## low-cristobalite SiO2(101) with 4.9 F per nm², etch step (*O)3SiF + F(g) → (*O)2SiF2 + *O• (F• breaking the Si-O back bond, from the Si side), in-plane supercell area: 1.63 nm2
ωB97M-V//r2SCAN+rVV10 with a CCSD(T) cluster correction results
remark: not checked against measurements
reactant adsorption energy before reaction (negative means binding): 0.05 eV
reaction energy ΔEr from the isolated reactants to the product: -0.74 eV

## adsorbate-free Si(001)-(2×1), reaction SiH2Cl2(g) → SiHCl2* + H* (dissociative adsorption) at the two atoms of one dimer (bare Si and bare Si), 2.36 nm² simulation cell
RPBE//r2SCAN+rVV10 results
remark: not checked against measurements
reactant adsorption energy (negative if bound): 0.11 eV
overall reaction energy, from the separated reactants to the product: -1.65 eV